Pt3Se4Te2 [P3m1], Cl substituting for Se (site 1 of 4), 1 in 16 | PBE+D3(BJ) | lattice parameter a 3.874 Å | c-axis lattice parameter 14.65 Å | average distance from the impurity site to the 3 nearest atoms 2.641 Å | lattice volume change on a per-atom basis 0.473 %